| compound | symmetry | theory | heat of formation [eV per atom] |
|---|---|---|---|
| SrInSn | P6̄m2 | DFT (r2SCAN) | -0.54 |
| TiPdCuSn | F4̄3m | DFT (r2SCAN) | -0.36 |
| CeNi₂As₂ | P4/nmm | DFT (r2SCAN) | -0.90 |
| Ca₂PoI₂ | P3̄m1 | r2SCAN+rVV10 | -1.76 |